Ta₃V₃B₄ (P2/m, #10), neutral vanadium-site vacancy (6-fold site), 30-atom supercell, elemental reference states
functional: PET-OMAD-S (machine-learned potential)
ΔE_f: 4.94 eV

CrNbC2 (R-3m), neutral C vacancy, 28-atom cell, from the pure elements
functional: DFT (PBE)
ΔE_f: -0.61 eV

2H-LiNbS₂ (P6₃/mmc, #194), neutral niobium-site vacancy, 32-atom supercell, elemental reference states
functional: WC
remark: doubtful: it includes the strain energy of another functional's geometry
ΔE_f: 5.32 eV

In₂AlP₂As (Imm2, #44), neutral arsenic-site vacancy, 30-atom supercell, elemental reference states
functional: SevenNet-l3i5 (machine-learned potential)
ΔE_f: 3.17 eV

ordered Ge₀.₂₅Si₀.₇₅O₂ (Cmmm, #65), neutral germanium on the silicon site (site 2 of 2), 24-atom supercell, elemental reference states
functional: DFT (PBE)
ΔE_f: 3.03 eV

hcp Hf (P63/mmc), neutral N interstitial, 36-atom cell, from the pure elements
functional: DFT (PBE)
remark: doubtful: it includes the strain energy of another functional's geometry
ΔE_f: -3.83 eV

ordered Ge₀.₁₂₅Si₀.₈₇₅ (Amm2, #38), neutral silicon-site vacancy (site 1 of 5), in the silicon-rich limit, using a cell of 32 atoms
functional: DFT (PBEsol)
remark: doubtful
ΔE_f: 2.84 eV

Hf₂Zr₂CN₃ (P3̄m1, #164), neutral zirconium-site vacancy, 32-atom supercell, elemental reference states
functional: SevenNet-l3i5 (machine-learned potential)
ΔE_f: 4.00 eV

ordered Sn₀.₂₅Si₀.₇₅ (Cmcm, #63), neutral silicon-site vacancy (next to 2 Si and 2 Sn), in the silicon-rich limit, using a cell of 32 atoms
functional: DFT (r2SCAN)
ΔE_f: 2.41 eV

Ba₃HfPb₂O₉ (P4/mmm, #123), neutral oxygen-site vacancy (site 4 of 4), 30-atom supercell, elemental reference states
functional: SevenNet-0 (machine-learned potential)
ΔE_f: 2.85 eV

Si₅C₃ (P1, #1), neutral carbon on the silicon site (next to 3 C), in the carbon-rich limit, using a cell of 32 atoms
functional: DFT (r2SCAN)
ΔE_f: 2.63 eV

BiSb₃Te₆, neutral antimony on the tellurium site (site 3 of 6) in a sheet, 20-atom supercell, elemental reference states
functional: DFT-LDA
remark: doubtful: it includes the strain energy of another functional's geometry
ΔE_f: 1.04 eV